CHCCHCC(ads) on Ru(0001); rev-vdW-DF2; net Bader charge on the adsorbate: -1.15 e; work function change on adsorption (one adsorbate per 1.02 nm²): -0.50 eV; highest harmonic wavenumber of the adsorbate: 3041 cm-1